compound & system & functional & remark & ΔIP vs. bare film (bulk VBM reference, mean of both surfaces) [eV] \\
\hline
freestanding (101)-oriented Hf$_{0.5}$Zr$_{0.5}$O$_2$ thin film 8 cation layers thick, cut from the ferroelectric orthorhombic Pca2_1 phase & polar axis along c, alternating Hf and Zr planes, 3 HF adsorbed per 37 Å² surface cell on each side & one-shot HSE06 on r²SCAN+rVV10 orbitals and geometries & not checked against measurements; the bare film is only metastable; it may have no barrier to the lower form; sensitive to the arrangement of H; only metastable & 0.57 \\
free-standing ZrO$_2$ slab (parent phase: non-polar orthorhombic Pbcn, orientation: (111), cation layers: 5) & orientation given for a 5.0 × 5.6 × 5.2 Å bulk cell, each surface with 2 NH in place of 2 O per 48 Å² & one-shot HSE06 on r²SCAN+rVV10 orbitals and geometries & not checked against measurements; the Pbcn crystal isn't quite a minimum; the bare film is only metastable; it may have no barrier to the lower form; sensitive to the arrangement of H; only metastable & -0.59 \\
freestanding (101)-oriented HfO$_2$ thin film 8 cation layers thick, cut from the ferroelectric orthorhombic Pca2_1 phase & polarization along c, 2 F⁻ adsorbed on the positive surface and 2 O replaced by F on the negative surface per 36 Å² cell & one-shot HSE06 on r²SCAN+rVV10 orbitals and geometries & not checked against measurements; the bare film is only metastable; it may have no barrier to the lower form; only metastable & 0.87 \\